1. amorphous In-Ga-Zn oxide (In:Ga:Zn = 1:4:1), O atom (bonded to 1 In, 2 Ga and 1 Zn; 3.21 Å from the defect) at interstitial H (charge -1; as H on metal; nearest metals Zn at 1.6 Å, Ga at 1.8 Å, Ga at 2.7 Å, Ga at 3.4 Å and Ga at 3.4 Å): r²SCAN (remark: such values missed their lab check; a learned potential made the glass; usually not the lowest form at this charge) quadrupole coupling C_Q of ¹⁷O 2.91 MHz, field-gradient asymmetry η 0.54
2. amorphous TiO2 with 4.1 OH per nm², carrying the product of O-H* + MoF6 → O-MoF5* + HF (with that O pulled off the surface in the product's settled form), reaction MoOF5* + H2 → MoHOF4* + HF, slab cell with a surface area of 1.46 nm²: r²SCAN+rVV10 (remark: not checked against measurements; one patch of a glass that a learned potential made; the adsorbed and transition states count from slightly different forms of the surface; the precursor's own reaction is doubtful; the reference surface relaxed to a lower form; the surface rearranged as it relaxed) activation barrier (from the adsorbed state) 1.51 eV
3. HNMe2 adsorbed on amorphous InGaZnO4 with 6.9 OH per nm², coverage 0.86 per nm², intact: HSE06-D3//r²SCAN+rVV10 (remark: not checked against measurements; one small patch, and a learned potential made the glass; the surface is metastable, as it has a lower form) adsorption energy (negative if bound) -1.11 eV
4. RuAl (CsCl prototype), Σ5 (310)[001] symmetric tilt GB, Ta on Al site, 0.84 nm² per solute atom: RPBE (remark: not checked against measurements) Rice-Wang change in the work of separation per solute atom (negative if embrittling) (solute at its most stable site on either fracture surface) -0.11 eV
5. sublimation 1/2 Ga2(C3H7S)6(s) → GaC9H21S3(g) (C3H7S has SMILES CC(C)[S-]), molecular crystal, space group P-1, 1 formula unit per primitive cell, hypothetical packing copied from the Al analogue, an ordered model of a disordered crystal: rev-vdW-DF2 (remark: this method missed its lab check on differences between like compounds; this functional's sublimation energies depend on the pseudopotentials) static sublimation energy (no vibrations) 143.2 kJ/mol, sublimation enthalpy at 298 K (estimated as the static energy minus 2RT) 138.3 kJ/mol
6. Si, Tc_i center, global-minimum configuration found for each charge state: r²SCAN lowest principal value of the elastic dipole (positive if it expands the crystal) (charge 0) -0.2 eV, middle principal value of the elastic dipole (positive if it expands the crystal) (charge 0) 0.8 eV, highest principal value of the elastic dipole (positive if it expands the crystal) (charge 0) 0.8 eV
7. wurtzite AlN with Sc on 41.7% of the cation sites, with the dopants filling adjacent basal planes in turn, stress-free, Al28Sc20N48 cell, single domain: LDA elastic constant C11 294 GPa, elastic constant C12 133 GPa, elastic constant C13 139 GPa, elastic constant C33 222 GPa, elastic constant C44 73 GPa
8. the gas-phase addition RuO4 + SiH2Cl2 → RuO3(SiH2ClO)Cl: CCSD(T)//ωB97X-D3(BJ) (remark: not checked against measurements) activation enthalpy at 298 K (from separated reactants, singlet path) 115.7 kJ/mol
9. LiNbO3-type LiTaO3, W_Li center: DD-RSH-CAM (remark: a further charge may be stable) highest stable charge 5 e, lowest stable charge -1 e
10. gaseous RuHF2, name: difluorohydridoruthenium: binary-encounter-Bethe (BEB) theory on Hartree-Fock orbitals with an ωB97M-V threshold (remark: not checked against measurements; Hartree-Fock's electronic state may differ from DFT's) total electron-impact ionization cross section at 12 eV 0.0476 Å², total electron-impact ionization cross section at 15 eV 0.248 Å², total electron-impact ionization cross section at 20 eV 1.29 Å², total electron-impact ionization cross section at 30 eV 3.38 Å², total electron-impact ionization cross section at 50 eV 5.41 Å², total electron-impact ionization cross section at 70 eV 6.19 Å²
11. solution-phase reaction SiHF2(SiH3) + H2O2 → SiHF2(OSiH3) + H2O (solvent: water), 1 molar in pure water, molecules treated as undissociated, explicit solvent omitted: ωB97M-V/C-PCM//B3LYP-D4 (remark: checked against only a few measurements) Gibbs energy of reaction at 25 °C -554.6 kJ/mol
12. gas-phase dissociation SiH3(NEt2) → SiH3 + NEt2: B2GP-PLYP-D3(BJ)//ωB97X-D3(BJ) (remark: not checked against measurements) bond dissociation energy at 0 K 3.75 eV
13. beta-Si3N4 [P63/m], P on Si's site next to interstitial H, charge 0, Cs symmetry, local vibrational mode: the highest of 3, mainly a stretch of N-H: PBEsol at r²SCAN's lattice harmonic wavenumber 3487 cm-1
14. TaSe3 [P2_1/m], DFT-r2SCAN optimised structure, b0 < a0 < c0: r²SCAN+SOC + Boltzmann transport with a constant mean free path (remark: not checked against measurements; without dispersion, so weakly bound layers or chains may lie too far apart; its Fermi surface is small, so slight doping could change this greatly) transverse orbital magnetoresistance Δρ/ρ (averaged over three axes, with field times mean free path at 100 T nm) 3.9 %, transverse orbital magnetoresistance Δρ/ρ (averaged over three axes, with field times mean free path at 1000 T nm) 120 %, longitudinal orbital magnetoresistance Δρ/ρ (averaged over three axes, with field times mean free path at 100 T nm) 1.4 %, longitudinal orbital magnetoresistance Δρ/ρ (averaged over three axes, with field times mean free path at 1000 T nm) 25 %
15. polar orthorhombic (Pca21) ZrO2 with Y on 12.5% of the cation sites and compensating vacancies on 3.12% of the O sites, (111) film at 0% biaxial strain, one quasi-random Zr28Y4O62 cell: r²SCAN+rVV10 (remark: a more distorted form of the stress-free polar phase is lower) mean Bader charge of Y 2.26 e, mean Bader charge of Zr 2.68 e, mean Bader charge of O -1.36 e
16. SnNb3S6 [P6_322], at the r2SCAN equilibrium geometry: r²SCAN+SOC + Boltzmann transport with a constant relaxation time (remark: the same calculation in r2SCAN missed its lab check on Hall coefficients for a constant mean free path; so anisotropic that a polycrystal's value can lie far from the mean) ordinary weak-field Hall coefficient at 295 K (negative if electron-like) (field along a) 5.15 ×10⁻¹⁰ m³/C, ordinary weak-field Hall coefficient at 295 K (negative if electron-like) (field along c) 14.1 ×10⁻¹⁰ m³/C, ordinary weak-field Hall coefficient at 295 K (negative if electron-like) (averaged over directions) 8.14 ×10⁻¹⁰ m³/C
17. bare (001) face of TiSi2 in the C54 structure (Strukturbericht notation), HfCl4 adsorbed on a full inhibitor layer of butanal (bound by butanal → C4H7O* + H*; 3.8 per nm²), less one molecule per cell,, slab cell with a surface area of 1.57 nm²: transition-state theory on rev-vdW-DF2//r²SCAN+rVV10 (remark: not checked against measurements; the inhibitors move aside, over an unknown barrier; the slab has a lower form; with estimated vibrations) Arrhenius activation energy of molecular desorption (250 °C) 1.50 eV, log10 of the rate constant of molecular desorption in s⁻¹ (150 °C) -0.3, log10 of the rate constant of molecular desorption in s⁻¹ (250 °C) 3.2, log10 of the rate constant of molecular desorption in s⁻¹ (350 °C) 5.5
18. α-cristobalite SiO2 (101) with silanol number αOH = 4.9 nm⁻² (single silanols), Ga atom (in CH4GaO; bonded to O and C, and to 2 O of the surface) of the adsorbed product of the step O-GaMe2* + H2O → O-GaMe(OH)* + CH4 (earlier: GaMe3 binds at O-H and loses Me as CH4), at a coverage of 0.61/nm²: PBEsol ΔSCF on r²SCAN+rVV10 geometries (remark: not checked against measurements; the product may have lower forms) core-level Ga 2p3/2 binding-energy shift (relative to Ga bonded to 3 C in gaseous GaMe3) 0.41 eV
19. extra hydrogen atom in an interstitial position near the boundary between HfO2 (amorphous) and MoS2 (monolayer), distance to interface 2 = 5.9 Å, in a-HfO2, CN(O) = 1 at q = +1, CN(Hf) = 2 at q = -1: HSE06+D3(BJ) (remark: one site in one model; one charge is only metastable; not converged with the cell's size; this method missed its lab check; includes rebonding) mass-weighted displacement ΔQ between the charge states (+1/-1) 11.8 amu^½ Å
20. monoclinic ZrO2, H_i–Y_Zr center, charge 0, C1 symmetry, local vibrational mode: the highest of 2, mainly a stretch of O-H: RPBE at r²SCAN's lattice harmonic wavenumber 3478 cm-1
21. excess Mo atom dissolved in fluorosilicate glass (SiOF) at 7% F, charge state 0, averaged over cells: HSE06 on r²SCAN geometries (remark: not checked against measurements; the glass is a bond-switching model; a saddle is unconfirmed) barrier to migrate 10 Å from its lowest site 2.41 eV
22. wurtzite-phase GaN, (0001) layer biaxially strained by -1%: r²SCAN (remark: not checked against measurements) static permittivity perpendicular to c (at fixed strain) 9.33, static permittivity along c (at fixed strain) 10.52
23. gas-phase dissociation Mo(C4H6)⁺ → Mo + 1,3-C4H6⁺, ligand: butadiene: ωB97M-V//ωB97X-D3(BJ) (remark: not checked against measurements) dissociation energy at 0 K 4.22 eV
24. the reaction Mo((CH3)3CN)2(N(CH3)2)2* → Mo(CH3C(CH2)(CH3)N)((CH3)3CN)(N(CH3)2)2* + H* on Mo/N-terminated β-Mo2N(001): harmonic transition-state theory on RPBE//rev-vdW-DF2 (remark: the program warned about an electronic state) log10 of the forward rate constant in s⁻¹ (200 °C) 3.2, log10 of the forward rate constant in s⁻¹ (300 °C) 4.7, log10 of the forward rate constant in s⁻¹ (400 °C) 5.8, log10 of the backward rate constant in s⁻¹ (300 °C, per site at unit coverages) 3.8, log10 of the reaction probability per collision from the gas (300 °C) -12.7